Simulation summary

crystal  system  functional  remark  log10 of the forward rate constant in s⁻¹ (200 °C)  log10 of the forward rate constant in s⁻¹ (300 °C)  log10 of the forward rate constant in s⁻¹ (400 °C)  log10 of the backward rate constant in s⁻¹ (300 °C, per site at unit coverages)
the reaction Ru(cymene)* → Ru(cyclo[C(C(CH3)2)CHCHC(CH3)CHCH])* + H* on Ru(0001)  cymene: p-cymene  harmonic transition-state theory on r2SCAN+rVV10//rev-vdW-DF2  the same calculation in rev-vdW-DF2 missed its lab check on barriers  5.1  6.5  7.6  -0.5